First-principles data

GaTa (Cmmm) (+1.5% uniaxial strain along [010]) was studied in LDA, where its density of states within about 0.2 eV of the Fermi level equals 0.399 states/eV per atom, its mean Fermi velocity equals 5.707 10⁵ m/s, its energy relative to the unstrained cell equals 1.796 meV/atom and its uniaxial stress, positive in tension equals 2.541 GPa.